Sc4ZrZn intermetallic (P4/mmm, #123), Au dopant on a Zn site (AuZn), 1 of 4 replaced; DFT-r2SCAN; density of states within about 0.4 eV of the Fermi energy: 1.237 states/eV per atom
strontium hafnium oxide (Cmcm, #63), Sc dopant on a Sr site (ScSr) (8-fold site), 1 of 8 replaced; DFT-PBEsol (remark: doubtful: the moment doesn't fit the electron count, so bands are partly filled on this k-mesh); net spin magnetisation per cell: 0.853 μ_B; maximum local spin moment: 0.369 μ_B
La2O5Te2Zr2(101) (I4/mmm, #139), d_slab = 4.1 Å; HISS; electron affinity χ: 3.0 eV
L12 Ni3Fe (Pm-3m), Re substituting for Fe, 1 in 8; PBEsol+DMFT; largest paramagnetic-state d-shell local moment at long times: 2.627 μ_B; largest unscreened (instantaneous) d-shell local moment: 2.822 μ_B